Simulation summary

Calculations on the Cs₂InBiI₆ (101̄0) surface (space group R3̄, No. 148) (slab thickness = 5.1 Å) with PET-OMat-S (machine-learned potential) yield a surface energy γ of 0.09 J m-2.

With HSE06, we obtain for neutral interstitial oxygen in IrAg₂CuAl₄ (space group P3m1, No. 156) (supercell of 32 atoms) a near-Fermi-level density of states (DOS, window half-width ≈ 0.4 eV) of 0.227 states/eV per atom.

Calculations on a tantalum-for-chromium substitution in hexagonal CrSi₂ (substitution level 1/9) with PBEsol yield a theoretical electronic gap between occupied and empty levels of 0.000 eV.

With HSE06, we obtain for the (100) surface of Ti2NiZn5 (space group I4/mmm) (3.8 Å film) a near-Fermi-level density of states (DOS, window half-width ≈ 0.2 eV) of 0.369 states/eV per atom and a maximum local spin moment of 1.217 μ_B.